N on O's site near the interface of Al2O3 on Al0.25Ga0.75N(0001), 0.7 Å into the amorphous Al2O3 from interface 1, the Ga face, (0001), of Al0.25Ga0.75N against Al2O3, at a site bonded to 2 Al + 1 Ga by r2SCAN (remark: one site in one model; shallow levels aren't counted) -> stable charge with the Fermi level at the VBM of Al0.25Ga0.75N 2 e, stable charge with the Fermi level at the CBM of Al0.25Ga0.75N -1 e